Computed values

r2SCAN+rVV10 predicts that Ca2Rh2As (Fdd2, orthorhombic) has a ρ of 5.86 g/cc, an energy above the convex hull of competing phases of 49 meV atom⁻¹, a cohesive energy of 4.63 eV/atom and a DOS at the Fermi level of 0.32 per eV per atom.